| compound | symmetry | case | functional | remark | result |
|---|---|---|---|---|---|
| La2Cu3Si | P63/mmc | - | vdW-DF3-opt1 | - | mean density of states in a window of roughly ±0.4 eV centred on EF 0.461 states/eV per atom |
| Nb2CSe2 | P-3m1 | - | HSE06+D3(BJ) | - | mean density of states in a window of roughly ±0.4 eV centred on EF 0.170 states/eV per atom |
| Hf2V3Rh | R-3m | Y dopant on a Hf site (Y_Hf), substitution level 1/8 | PBEsol | doubtful: the average over energy may be far from the value at the Fermi level itself, and can even change the other way | mean density of states in a window of roughly ±0.4 eV centred on EF 1.006 states/eV per atom |
| Hf3Rh2In3 | P-62m | - | r2SCAN+rVV10 | - | mean density of states in a window of roughly ±0.4 eV centred on EF 0.415 states/eV per atom |
| ScPd5As | P4/mmm | - | r2SCAN+rVV10+SOC | - | mean density of states in a window of roughly ±0.4 eV centred on EF 0.235 states/eV per atom |
| KCd4As3 | R-3m | Se substituting for As (8-fold site), 1 in 12 | PBEsol | - | mean density of states in a window of roughly ±0.4 eV centred on EF 0.124 states/eV per atom |
| AgCu2I4 | P-42m | neutral I self-interstitial (I_i), periodic cell with 28 atoms | r2SCAN | - | mean density of states in a window of roughly ±0.4 eV centred on EF 0.736 states/eV per atom |
| Fe11Si5 | Pm-3m | Au dopant on a Si site (Au_Si) (site 2 of 3), substitution level 1/10 | r2SCAN | - | mean density of states in a window of roughly ±0.4 eV centred on EF 0.697 states/eV per atom; maximum local spin moment 2.776 μ_B |
| Sc2Sn3Bi | I41/amd | Zn dopant on a Sn site (Zn_Sn) (next to 2 Bi, 6 Sc and 4 Sn), substitution level 1/12 | r2SCAN | - | mean density of states in a window of roughly ±0.4 eV centred on EF 0.441 states/eV per atom |
| Mg2ScPd2 | P-3m1 | Cu dopant on a Mg site (Cu_Mg), substitution level 1/12 | TM | - | mean density of states in a window of roughly ±0.4 eV centred on EF 0.541 states/eV per atom |
| TaSn2PtSe8 | P3m1 | - | r2SCAN | - | mean density of states in a window of roughly ±0.4 eV centred on EF 0.192 states/eV per atom |
| B8 AlP | - | As dopant on an Al site (As_Al), substitution level 1/18 | PBEsol+D3 | - | mean density of states in a window of roughly ±0.4 eV centred on EF 0.182 states/eV per atom |
| Ca6ZnAl | C2/m | neutral vacancy on the Ca sublattice (V_Ca) (12-fold site), periodic cell with 32 atoms | PBEsol | - | mean density of states in a window of roughly ±0.4 eV centred on EF 0.901 states/eV per atom |
| Heusler Co2FeSi | - | Pd dopant on a Fe site (Pd_Fe), substitution level 1/8 | TASK | - | mean density of states in a window of roughly ±0.4 eV centred on EF 0.281 states/eV per atom; spin polarisation near the Fermi level -1.06 %; maximum local spin moment 3.113 μ_B |
| Cu11Sb3 | Pm | neutral vacancy on the Sb sublattice (V_Sb) (site 1 of 3), periodic cell with 28 atoms | r2SCAN | - | mean density of states in a window of roughly ±0.4 eV centred on EF 0.272 states/eV per atom |
| Ir2CuZn5 | I4/mmm | - | r2SCAN-L | doubtful | mean density of states in a window of roughly ±0.4 eV centred on EF 0.342 states/eV per atom |
| Zr4NiZn3 | P4/mmm | - | WC | - | mean density of states in a window of roughly ±0.4 eV centred on EF 0.794 states/eV per atom |
| Ni7Si | Fm-3m | neutral C interstitial, 32-atom cell | LDA | - | mean density of states in a window of roughly ±0.4 eV centred on EF 1.303 states/eV per atom; spin polarisation near the Fermi level -17.81 %; maximum local spin moment 0.374 μ_B |
| NiP2 | Pnnm | Ag dopant on a Ni site (Ag_Ni), x_Ag = 25% | BEEF-vdW | - | mean density of states in a window of roughly ±0.4 eV centred on EF 0.375 states/eV per atom |
| TaIr5Al4 | P4/mmm | neutral Al-on-Ir antisite (8-fold site), 40-atom cell | r2SCAN+SOC | - | mean density of states in a window of roughly ±0.4 eV centred on EF 0.234 states/eV per atom |
| PtAg2Cu3 | Cm | Pd dopant on a Pt site (Pd_Pt), substitution level 1/9 | r2SCAN | - | mean density of states in a window of roughly ±0.4 eV centred on EF 0.308 states/eV per atom |
| HfGaAl | P4/nmm | Sn dopant on a Ga site (Sn_Ga), substitution level 1/8 | SCAN | - | mean density of states in a window of roughly ±0.4 eV centred on EF 0.404 states/eV per atom |
| ScHf4N5 | C2/m | O dopant on a N site (O_N) (site 1 of 3), substitution level 1/15 | HSE06 | - | mean density of states in a window of roughly ±0.4 eV centred on EF 0.250 states/eV per atom |
| Cu3Sn | P63/mmc | Pb dopant on a Cu site (Pb_Cu), substitution level 1/18 | HSE06 | - | mean density of states in a window of roughly ±0.4 eV centred on EF 0.206 states/eV per atom |